First-principles data

B1WC predicts that sodium nickel vanadium fluoride (Na2NiVF7) (Imma, No. 74) (remark: not the ground state) has a calculated E_gap (HOMO-LUMO) of 2.631 eV and a largest local spin magnetic moment μ_spin of 1.874 μB. GGA-PBEsol predicts that a neutral interstitial H atom (H_i) in manganese rhodium selenide (MnRh5Se8) (I-4m2, No. 119) (28-site supercell) has a largest atomic shift in the host crystal of 0.178 angstrom. GGA-PBEsol predicts that an intermetallic Ta5Ru3(110) slab (P4/mmm, No. 123) (slab thickness = 6.7 Å) has a density of states N(E) averaged over approximately EF ± 0.2 eV of 0.961 states/eV per atom. r²SCAN gives the (010) surface of YWO4 (C2/c) (16.4 Å film) a density of states N(E) averaged over approximately EF ± 0.2 eV of 0.442 states/eV per atom. r²SCAN predicts that intermetallic FeCo4Al3 (P4/mmm, No. 123) has a C13 of 132.6 GPa, a C33 of 295.2 GPa, a C44 of 158.6 GPa, a largest local spin magnetic moment μ_spin of 3.047 μB, a Poisson's ratio (Voigt–Reuss–Hill average) of 0.225 and a longitudinal acoustic velocity (polycrystalline average) of 7.312 km/s. r²SCAN+rVV10 gives Si substituting for Al (site 2 of 3) in La2PtPd3Al4 (P-4m2) (1 in 16) a density of states N(E) averaged over approximately EF ± 0.4 eV of 0.656 states/eV per atom. r²SCAN gives La substituting for Ba (20-fold site) in BaPt3 (C2/m) (1 in 9) a density of states N(E) averaged over approximately EF ± 0.4 eV of 0.544 states/eV per atom. r²SCAN+rVV10 predicts that CuCo2O4 (Fd-3m) has a density of states N(E) averaged over approximately EF ± 0.4 eV of 0.550 states/eV per atom, a spin polarisation in the vicinity of the Fermi level of -61.32 % and a largest local spin magnetic moment μ_spin of 0.441 μB. r²SCAN+SOC predicts that In substituting for Zn (InZn) in intermetallic Zr5Zn (P4/mmm, No. 123) (dopant: In, 25%) has a density of states N(E) averaged over approximately EF ± 0.4 eV of 1.119 states/eV per atom. r²SCAN gives the (0001) surface of nickel gold antimonide (Ni3AuSb8) (R-3, No. 148) (slab thickness = 7.3 Å) a density of states N(E) averaged over approximately EF ± 0.2 eV of 0.773 states/eV per atom. r²SCAN-L predicts that Y3Rh2AuIn3 (P-62m) has a density of states N(E) averaged over approximately EF ± 0.4 eV of 0.625 states/eV per atom. vdW-DF3-opt1 predicts that a neutral Se vacancy (VSe) in a sheet of nickel selenide (NiSe2) (36-atom supercell, Se-rich conditions) (remark: doubtful: it includes the strain energy of another functional's geometry) has a ΔEf of 0.81 eV. AM05 gives the (11-20) surface of cesium manganese bismuth chloride (CsMnBiCl6) (P312, No. 149) (slab thickness = 6.8 Å) a magnetization M of 0.56 μB per atom. r²SCAN predicts that Pd substituting for Pt (PdPt) (next to 8 Fe and 4 Pt) in intermetallic Fe5Pt3 (Cmmm, No. 65) (1/12 substitution) has a density of states N(E) averaged over approximately EF ± 0.4 eV of 0.656 states/eV per atom, a spin polarisation in the vicinity of the Fermi level of -60.11 %, a total spin magnetic moment of the cell of 65.5 μB and a largest local spin magnetic moment μ_spin of 3.204 μB. r²SCAN gives intermetallic Ca4CuNi (Pmn21, No. 31) a crystallographic density Dx of 2.632 g cm⁻³, an average nearest-neighbour interatomic distance of 2.771 angstrom, an a of 4.074 angstrom, a b of 6.026 angstrom, a unit-cell edge length c of 14.52 angstrom and an average bond length from Ni to its 2 closest atoms of 2.415 angstrom. GAM predicts that MoN (P3m1) has a density of states N(E) averaged over approximately EF ± 0.4 eV of 0.592 states/eV per atom. r²SCAN predicts that the (110) surface of WPd2Ag (P4/mmm) (5.9 Å film) has a surface energy of 1.95 J m⁻². vdW-DF gives vanadium niobium oxide (VNbO4) (C2/m, No. 12) a density of states N(E) averaged over approximately EF ± 0.4 eV of 0.434 states/eV per atom, a spin polarisation in the vicinity of the Fermi level of 99.15 % and a largest local spin magnetic moment μ_spin of 1.767 μB. r²SCAN+D3(BJ) gives ordered MoS1.5Te0.5 (P2/m, No. 10) a hole effective mass mh* harmonically averaged over directions of 0.936 m_0. PET-OMAD-S (machine-learned potential) predicts that an intermetallic Pt2Pd5(001) slab (C2/m, No. 12) (slab thickness = 12.2 Å) has a surface energy of 1.88 J m⁻². r²SCAN predicts that potassium cadmium tin sulfide (K2CdSnS4) (C2, No. 5) has a hole effective mass mh* harmonically averaged over directions of 0.981 m_0. r²SCAN+SOC predicts that the (110) surface of La2AuGe (Fm-3m) (5.3 Å film) (remark: doubtful: it includes the strain energy of another functional's geometry) has a surface energy of 0.78 J m⁻². BEEF-vdW gives an intermetallic HfPt3Pd4(100) slab (Immm, No. 71) (slab thickness = 9.8 Å) a density of states N(E) averaged over approximately EF ± 0.2 eV of 0.928 states/eV per atom. GGA-PBEsol predicts that the (11-20) surface of tantalum titanium oxide (TaTi2O6) (P-31m, No. 162) (slab thickness = 5.0 Å) has an E_vac − E_CBM of 4.30 eV. HSE predicts that Co substituting for Al (6-fold site) in Pt2Al3 (P-3m1) (1 in 18) has a substitutional energy of 1.46 eV. GGA-PBEsol gives an intermetallic Zr5Fe4Co(110) slab (P4/mmm, No. 123) (slab thickness = 8.9 Å) an average nearest-neighbour interatomic distance of 2.599 angstrom, a slab thickness between the outermost nuclei of 6.750 angstrom and a closest atom–atom distance of 2.506 angstrom. GGA-PBEsol predicts that intermetallic Cu5GaAl2 (I4/mmm, No. 139) has a lowest zone-center optical phonon frequency (negative if imaginary) of 34.17 cm-1. HSE gives the (100) surface of barium strontium zinc phosphide (BaSrZnP2) (Cmc21, No. 36) (slab thickness = 6.4 Å) a calculated bandgap of 1.69 eV. r²SCAN gives Pt6In8Si (R-3) a density of states N(E) averaged over approximately EF ± 0.4 eV of 0.234 states/eV per atom, a Voigt–Reuss–Hill shear modulus of 46.89 GPa, an E_VRH of 125.5 GPa, a C11 of 181.7 GPa, a C12 of 107.8 GPa and a C13 of 97.08 GPa. r²SCAN+D3(BJ) predicts that a 2D sheet of At (Cmce, No. 64) (4L) has a valence band maximum below the vacuum level of 5.81 eV. rVV10 predicts that Br4 K1 O1 Os1 (C2/m, No. 12) (remark: without LO-TO splitting) has a top zone-centre optical mode of 678 cm-1. GGA-PBEsol gives Cl1 Cs1 H1 Rb1 (R3m, No. 160) an E_f of -1.08 eV per atom.